Calculated properties

HSE06 on r²SCAN geometries run on amorphous indium gallium oxide with an atomic In:Ga ratio of 2:1, Ga atom (bonded to 5 O at 1.84 to 2.05 Å), defect-free, melt-quenched sample 8 (remark: such values missed their lab check; a learned potential made the glass) finished: quadrupole coupling C_Q of ⁷¹Ga = -11.4 MHz
DFT (r2SCAN) run on amorphous Ga-Zn oxide (Ga:Zn = 5:1), Ga atom (bonded to 4 O; 3.96 Å from the defect) at interstitial H (charge -1; as H on metal; nearest metals Zn at 1.6 Å, Ga at 1.7 Å, Ga at 3.0 Å, Ga at 3.1 Å and Ga at 3.6 Å) (remark: such values missed their lab check; a learned potential made the glass; usually not the lowest form at this charge) finished: quadrupole coupling C_Q of ⁷¹Ga = -22.7 MHz, field-gradient asymmetry η = 0.73